Calculated properties

IrBiP (space group P21/c), (001) surface, 8.8 Å film by r2SCAN → E_vac − EF 4.59 eV
orthorhombic ordered Hf0.5Zr1.5N (space group Cmmm), neutral nitrogen vacancy defect (Vac(N)) (site 1 of 3), 24-atom host supercell by HSE06 → density of states within about 0.4 eV of the Fermi energy 0.404 states/eV per atom
BaIrGe (space group P4/nmm), (100) surface, 6.3 Å film by LDA → E_vac − EF 1.96 eV
tetragonal intermetallic MgZrNi2Bi2 (space group I-42d) by PET-OMat-S (machine-learned potential) → K0 89 GPa
rhombohedral magnesium cadmium zinc selenide (Mg2Cd4ZnSe7) (space group R3m), neutral cadmium vacancy defect (Vac(Cd)) (site 3 of 4), 42-atom host supercell by AM05 (remark: doubtful: the moment doesn't fit the electron count, so bands are partly filled on this k-mesh) → total spin moment per cell 1 μ_B, maximum local spin moment 0.451 μ_B
Ca2RhAl3 (space group P63/mmc) by r2SCAN → lattice parameter along the a axis 5.572 angstrom, unit-cell edge length c 8.787 angstrom
Zn2CdTe3 (space group Cmc21), (100) surface, 19.7 Å film by r2SCAN → electron affinity (EA) 3.56 eV
BiSbGe2O7 (space group C2) by evGW0@PBEsol → theoretical band gap 3.16 eV
In3Ga3S8 (space group Imm2) by optPBE-vdW → density of states within about 0.4 eV of the Fermi energy 0.284 states/eV per atom
tetragonal cesium gadolinium telluride (CsGdTe4) (space group P4/nbm), (100) slab, thickness t = 10.2 Å by CHGNet 0.3.0+D3(BJ) (machine-learned potential) → surface energy γ 0.43 J m⁻²
Pb6S2SeTe3 (space group C2) by HSE06 → theoretical largest spacing between adjacent energy levels near the Fermi level 0.915 eV, theoretical energy gap between occupied and unoccupied states 0.915 eV
rhombohedral ordered In0.875Al0.125As (space group R3m), neutral arsenic vacancy defect (Vac(As)) (site 7 of 8), 48-atom cell, chemical potentials of the pure elements by HSE06 (remark: doubtful: it includes the strain energy of another functional's geometry) → defect formation enthalpy ΔHf 3.09 eV